First-principles data

tin-doped c-BN (F-43m) (Sn on 3.12% of B sites, 2.7×10²¹ Sn atoms per cm³), periodic array of neutral dopants, at the undoped r2SCAN lattice, no spin-orbit coupling
functional: LAK on r²SCAN geometries
remark: not checked against measurements
EF relative to the CB edge (undoped host, equal number of excess electrons, jellium countercharge): 0.725 eV

GaAs (gallium arsenide) (space group F4̄3m, No. 216), F interstitial at the Ga core of the perfect 60° dislocation, Burgers vector 1/2⟨110⟩, line along ⟨110⟩, glide plane (111), core structure: glide set, with a 5/7 ring and a single period, one defect per 16.0 Å of line
functional: HSE06 on r²SCAN geometries
remark: not checked against measurements
equilibrium charge state q at the dislocation core for EF = E_VBM + Eg/2: -1 e
equilibrium charge state q in the bulk for EF = E_VBM + Eg/2: -1 e
Fermi level above the bulk VBM at which the defect in the bulk changes between charge states +1 and -1: 0.23 eV

the aqueous equilibrium [Ba(OH)(H2O)7]⁺ ⇌ [Ba(OH)2(H2O)6] + H⁺
functional: ωB97M-V/SMD//B3LYP-D4 with no outer waters and a literature proton hydration energy
remark: this method missed its lab check; the method's mean absolute error on like measurements is 4.1 log units
pKa (25 °C): 16.3
standard molar Gibbs energy of reaction at 25 °C: 92.8 kJ/mol

amorphous indium zinc oxide with an atomic In:Zn ratio of 5:1, In atom (with a share of the trapped electrons; neighbours O at 2.05, 2.06 and 2.43 Å; nearest metal In at 2.91 Å; 2.26 Å from the defect) at an O vacancy (charge 0; the missing O was bonded to 3 In; nearest metals In at 2.3 Å, In at 2.3 Å, In at 2.4 Å, In at 2.8 Å and In at 3.2 Å)
functional: HSE06 on r²SCAN geometries
remark: such values missed their lab check, which had only other elements; a learned potential made the glass
¹¹⁵In NQCC (C_Q): 478 MHz
quadrupole asymmetry parameter η: 0.20

Hf₀.₅Zr₀.₅O₂ + 12.5 at.% Ce (cation basis), orthorhombic Pbca, antipolar, clamped to the polar phase's (001) plane at -2% biaxial strain, in its own lowest orientation, one quasi-random Hf14Zr14Ce4O64 cell
functional: r²SCAN+rVV10
ECN(O): 3.4
d_mean(O), bond length: 2.154 angstrom

amorphous GeS2, reaction Ge-S + NH3 → Ge-NH2 + H-S of one molecule with one Ge-S bond, at one 2.42 Å bond picked for a low product, with the attacked Ge bonded to 2 S, and the leaving S to 2 Ge at an angle of 89° to the bond
functional: r²SCAN+rVV10
remark: a learned potential made the glass; includes a lasting rearrangement of the glass
ZPE(pre-reaction complex) − ZPE(free molecule) − ZPE(empty glass): 0.13 eV

Si₀.₅Ge₀.₅(100) with OH and H coadsorbed at the Si and Ge sites, respectively, of every dimer, on alternate sides of the row, surface O atom (bonded to Si, and to Ti of the adsorbate; level with the adsorbate-free surface's top heavy atom) beside the adsorbed product of the step O-H* + Ti(NMe2)4 → O-Ti(NMe2)3* + HNMe2, coverage 0.82 per nm²
functional: r²SCAN ΔSCF on r²SCAN+rVV10 geometries
remark: its lab check passed, but had no case like this; one random arrangement of the alloy; the product may have lower forms
O 1s BE (vs. E_vac of the adsorbate-free surface, one-point calibration to experiment): 534.74 eV

Si (silicon) (space group Fd3̄m, No. 227), Rh substituting for Si at an undissociated screw dislocation, Burgers vector 1/2⟨110⟩, line along ⟨110⟩, core structure: glide set, reconstructed with a double period, one defect per 15.4 Å of line
functional: HSE06 on r²SCAN geometries
remark: the same calculation in r2SCAN missed its lab check
defect–dislocation binding energy at midgap EF, q = -1 at the core and q = +1 in the bulk, positive for attraction: 1.19 eV
defect–dislocation binding energy for q = 0, positive for attraction: 0.85 eV
defect–dislocation binding energy for q = -1, positive for attraction: 1.50 eV

non-crystalline In–Ga–Zn oxide with [In]:[Ga]:[Zn] = 3:2:1, O atom (neighbours In at 2.06 Å (which has 4 O), In at 2.21 Å (5 O), In at 2.21 Å (6 O), In at 2.37 Å (6 O); 2.76 Å from the defect) at an O vacancy (charge +2; the missing O was bonded to 4 In; nearest metals In at 2.2 Å, In at 2.4 Å, In at 2.5 Å, In at 2.5 Å and In at 3.0 Å), 1 eV broadening, energy scale calibrated to ZnO's measured peak
functional: LAK with a full core hole on r²SCAN geometries
remark: not checked against measurements; a learned potential made the glass
O K-edge absorption cross section at the 1st of 3 peaks: 0.96 Mb
O K-edge XANES peak height (absolute cross section, 2nd of 3 peaks): 0.83 Mb
oxygen K-edge X-ray absorption cross section at peak 3 of 3: 0.38 Mb

Os₂Al₃ (space group I4/mmm, No. 139), free-standing [100] NW (diameter 0.75 nm), 10 atoms per repeat, as Al6Os4
functional: RPBE on rescaled r²SCAN geometries
remark: functionals differ widely on its moments
maximum atomic magnetic moment: 0.17 μ_B
algebraically smallest magnetic moment on any atom (largest moment defined as positive): -0.12 μ_B
net magnetic moment per 10-atom cell (sum of atomic moments): 0.07 μ_B

amorphous Ga2O3, nearest metal to an H on metal at an O vacancy holding two H (charge 0)
functional: r²SCAN ΔSCF
remark: not checked against measurements; a learned potential made the glass
mean shift in Ga 2p core-electron binding energy (ΔCEBE) across 16 sites where the atom is gallium, measured from that element's average in the defect-free film: -0.07 eV
ΔEB(Ga 2p) relative to the Ga average in the defect-free film (minimum of 16 Ga sites): -0.80 eV
maximum ΔEB(Ga 2p) over 16 Ga-occupied sites, referenced to the mean for Ga in the defect-free film: 0.60 eV
1σ spread of the Ga 2p core-level binding-energy shift over 16 sites where that atom is Ga: 0.37 eV
site-averaged gallium 2p core-electron binding energy shift (ΔCEBE) for the 7 sites bonded to 3 oxygen and 1 hydrogen atoms, relative to the gallium mean in the defect-free film: -0.12 eV
site-averaged gallium 2p core-electron binding energy shift (ΔCEBE) for the 7 sites bonded to 4 oxygen and 1 hydrogen atoms, relative to the gallium mean in the defect-free film: -0.02 eV

the sublimation 1/2 Hf2(C7H17N2O)2(OiPr)6(s) → HfC16H38N2O4(g) (C7H17N2O has SMILES CN(C)CC([O-])CN(C)C), molecular crystal, space group C2/c, 4 formula units per primitive cell, hypothetical packing copied from the Zr analogue, an ordered model of a disordered crystal
functional: r²SCAN+rVV10//rev-vdW-DF2
remark: the same calculation in rev-vdW-DF2 missed its lab check on differences between like compounds
sublimation energy excluding zero-point and thermal contributions: 189.0 kJ/mol
Δ_subH at 298 K (approximated by static Δ_subE − 2RT): 184.0 kJ/mol

the reaction Si3H8* → SiH3SiHSiH3* + H* on Si-terminated Mo5Si3(110)
functional: rev-vdW-DF2
remark: it probably has a faster way to split; a reactant or product has no intact minimum
d(Si–H) at the transition state for the bond being cleaved: 2.96 angstrom
absolute value of the transition-state imaginary frequency, frozen slab: 566 cm⁻¹
net Bader charge of the adsorbate at the transition state: -1.09 e

diffusion of the pair of substitutional Si and a vacancy on Ta sites along the (11-21) twin boundary in WC-type TaN
functional: DFT-r2SCAN
remark: not checked against measurements; not relaxed in its magnetic state
point-defect segregation energy from bulk TaN (negative if exothermic): -2.80 eV

Mo (space group Im-3m), Ir migration by the vacancy mechanism, on Mo's site, paired with a vacancy of Mo
functional: DFT-r2SCAN
remark: this method missed its lab check on differences between solutes
Q with thermal equilibrium vacancies: 3.79 eV
activation energy for diffusion with a frozen-in vacancy concentration: 0.68 eV

V₂AlC (vanadium aluminum carbide) (space group P6₃/mmc, No. 194), MAX-phase structure, in shear on (0001) along [2-1-10], other stresses relaxed
functional: RPBE
shear force per unit deformed area at 1.4% shear strain: 2.00 GPa
shear force per unit deformed area at 3.5% shear strain: 4.92 GPa
shear force per unit deformed area at 7% shear strain: 9.28 GPa
shear force per unit deformed area at 10.5% shear strain: 12.5 GPa
shear force per unit deformed area at 12.2% shear strain: 13.4 GPa
shear force per unit deformed area at 14% shear strain: 13.8 GPa

hydroxylated α-cristobalite SiO₂(101) (single silanols, 4.9 OH/nm²), reaction OH* + phenol → OPh* + H2O (surface group's replacement), 1.63 nm² cell
functional: transition-state theory on r²SCAN+rVV10
remark: not checked against measurements
log10 of the reaction rate per free site (s⁻¹) from the gas phase at 1 Torr and 100 °C: -7.0
log10 of the reaction rate per free site (s⁻¹) from the gas phase at 1 Torr and 200 °C: -5.6
log10 of the reaction rate per free site (s⁻¹) from the gas phase at 1 Torr and 300 °C: -4.6
log10 of the reaction rate per free site (s⁻¹) from the gas phase at 1 Torr and 400 °C: -3.9
common logarithm of the rate coefficient in s⁻¹ for reaction from the adsorbed state at T = 100 °C: -6.7
common logarithm of the rate coefficient in s⁻¹ for reaction from the adsorbed state at T = 200 °C: -2.7

exchange reaction Al(C₂H₅)₃(g) + SiCl(CH₃)₃(g) → Al(C₂H₅)₂Cl(g) + Si(CH₂CH₃)(CH₃)₃(g)
functional: ωB97X-D3(BJ)
activation entropy at 298 K and 1 bar relative to the separated reactants on the singlet surface: -201.9 J/(mol K)
zero-point energy correction to the activation enthalpy from separated reactants (singlet pathway): 9.8 kJ/mol

O vacancy with added F near the amorphous La₂O₃/amorphous SiO₂ interface, 1.8 Å into the amorphous La2O3 from interface 1
functional: DFT-HSE06
remark: one site in one model; a lower electronic state wasn't relaxed; not checked against measurements
Eb(F) at EF = EC of a-La₂O₃ (vs. free F atom, Eb > 0 means bound): 7.52 eV

the aqueous conversion of [Cr(C6H6O7)(H2O)4]⁺ (octahedral, quartet, ligand bound by 1 alcohol O and 1 carboxyl O, protonated at carboxyl O ×2) to [Cr(C6H6O7)(H2O)3]⁺ (octahedral, quartet, ligand bound by 1 alcohol OH and 2 carboxyl O, protonated at carboxyl O and coordinated alcohol O), balanced by liquid water; ligand, in any protonation state: citrate
functional: LC-ωPBE-D3(BJ)/SMD//B3LYP-D4 with no outer waters
remark: not checked against measurements
standard Gibbs free energy change at 25 °C: -17.5 kJ/mol

Mn replacing Sc at the coincidence interface between Al₃Sc(111) and Ru(0001), one solute atom per 0.87 nm², matched at 3:13 surface cells, rotated by 16.1°, Ru strained by 2.7% and 2.7%
functional: DFT-PBEsol
remark: not checked against measurements; an idealized interface, with no sites tried inside the Ru
lowest segregation energy, referenced to a substitutional site in bulk Al₃Sc (negative values favour segregation): -0.76 eV

a 4-atom Nb cluster on bare Ge(100), with buckled dimers (p(2×2)), lowest form found, unreacted with the surface
functional: HSE06+D3(BJ)//r²SCAN+rVV10
remark: the same calculation in r2SCAN+rVV10 missed its lab check; an atom lies within the surface; rests on an intact structure that is metastable against reacting with the surface; the flat form isn't level
E_2 + E_2 − EN (adsorbed clusters, N the total number of atoms): 2.71 eV

aqueous-phase Si–N bond scission in the SiCN cluster model Si(CH₃)(NH₂)₂-NHSiH₃ by HF in the presence of H₃PO₄, 3 further explicit waters, etchant at 1 mol/L, its parts already together, associative path
functional: ωB97M-V/SMD//B3LYP-D4
remark: this method missed its lab check
free energy of the pre-reaction complex with respect to the isolated reactants at 25 °C: -15.2 kJ/mol
Gibbs free energy change at 25 °C from the separated reactants to transition state 1 (Si-F bond-forming step): -9.1 kJ/mol
Gibbs free energy of the first intermediate (adduct) relative to the separated reactants at 25 °C: -66.9 kJ/mol
Gibbs free energy of the second intermediate (adduct) relative to the separated reactants at 25 °C: -30.9 kJ/mol
third transition-state free energy at 25 °C for silicon–oxygen bond formation with hydrogen transfer, referenced to infinitely separated reactants: -24.0 kJ/mol
Int3 adduct free energy vs. free reactants (25 °C): -94.8 kJ/mol

AlH₃* dissociating to AlH₂* + H* on Al/Cu-terminated θ-CuAl₂(101)
functional: harmonic transition-state theory on rev-vdW-DF2
remark: this method missed its lab check on barriers
decadic logarithm of the forward rate coefficient in s⁻¹ at 200 °C: 11.0
decadic logarithm of the forward rate coefficient in s⁻¹ at 300 °C: 11.4
decadic logarithm of the forward rate coefficient in s⁻¹ at 400 °C: 11.6
log10 of the reverse rate constant in s⁻¹ at 300 °C, per site at unit coverages: 9.9
log10 of the reactive uptake coefficient per gas-surface collision at T = 300 °C: 0.0

a-InGaZnO₄ obtained at a quenching rate of 3 K ps⁻¹, O atom (neighbours In at 2.03 Å (which has 5 O), In at 2.13 Å (5 O), In at 2.20 Å (6 O); 2.76 Å from the defect) at an O vacancy (charge +2; the missing O was bonded to 1 In and 1 Ga; nearest metals In at 2.3 Å, Zn at 2.9 Å, Ga at 3.1 Å, In at 3.2 Å and In at 3.3 Å)
functional: r²SCAN ΔSCF
remark: not checked against measurements; a learned potential made the glass; includes a lasting rearrangement of the glass; without the cell's charged background, about 0.2 eV higher per unit of positive charge
O 1s core-level binding energy shift relative to the O average in the defect-free film: -0.15 eV

dissociation of adsorbed Rh(CH₂CHCH₂)(CO)₂ into adsorbed Rh(CO)₂ and CH₂CHCH₂ on mixed Al/Rh-terminated RhAl(110) precovered with 15.8 aluminum atoms per nm², 1.01 nm² cell
functional: optB88-vdW//rev-vdW-DF2
remark: the same calculation in rev-vdW-DF2 missed its lab check on clean surfaces' barriers; the surface itself rearranges; DFT didn't follow the whole path; the saddle is mainly another motion than the bond's breaking
activation barrier relative to the adsorbed reactant: 0.31 eV
ETS − E(gas-phase reactant): -1.96 eV

MgO (magnesium oxide), complex formed by N incorporated on the O sublattice and Ga incorporated on the Mg sublattice (NO–GaMg), charge -1, spin 1/2, about C4v symmetry, nucleus: Mg with 6 O at 1.97 to 2.12 Å, 4.46 Å from the atom with the most spin
functional: PBEsol on HSE06 geometries
remark: this charge is never the stable one; the isotropic part lacks core polarization
²⁵Mg isotropic hyperfine coupling constant: -11.7 MHz
anisotropic ²⁵Mg hyperfine coupling constant b (A∥ = a + 2b): -0.34 MHz

bare AlN(10-10), F atom (in C4F3; bonded to C; F-C 1.30 Å) of reacted hexafluorobutadiene (split into 3 × F (on Al) and C4F3 (on Al and N)), coverage 1.08 per nm²
functional: r²SCAN+rVV10
remark: other products may be lower
z − z(top heavy atom of the adsorbate-free surface): 2.4 angstrom

heavily doped AlSb (F-43m) with 3.12% substitution of Al by Zn ([Zn] = 5.4×10²⁰ cm⁻³), periodic array of neutral dopants, at the undoped r2SCAN+rVV10 lattice, no spin-orbit coupling
functional: HSE06 on r²SCAN geometries
remark: not checked against measurements
impurity scattering potential for holes (rms matrix element times cell volume) at q = 0.51 Å⁻¹ and 0.21 eV from the valence band edge: 63 eV Å³

GaP (gallium phosphide), complex formed by a P-site vacancy and Si incorporated on the Ga sublattice (VP–SiGa), charge +1, spin 1/2, about Cs symmetry
functional: PBEsol on HSE06 geometries
remark: this charge is never the stable one
total spin population on the Ga atoms: 0.32 electrons
total spin population on the P atoms: 0.35 electrons
total spin population on the Si atoms: 0.33 electrons

La interstitial in a-W₃₆Si₁₄N₅₀, relaxed from the largest voids, mean over sites
functional: RPBE on r²SCAN geometries
remark: the same calculation in r2SCAN missed its lab check; a learned potential made the glass; the glass settled further at some sites; single hops understate the barrier to diffusion
migration barrier of the lowest-energy single hop, relative to its starting site: 2.47 eV
insertion energy at the transition state of the easiest hop, with respect to bulk La: 0.30 eV

HfSiO₄ (hafnium silicate) (space group I4₁/amd, No. 141), complex formed by an O-site vacancy and B incorporated on the Si sublattice (VO–BSi), charge +1, atom: Hf with 7 O at 1.99 to 2.26 Å, 2.3 Å from the defect
functional: PBEsol ΔSCF on r²SCAN geometries
remark: such values missed their lab check, which had only other elements; the frozen core may make Hf's shifts 10 to 20% too large
ΔBE(Hf 4f) vs. defect-free bulk: 0.59 eV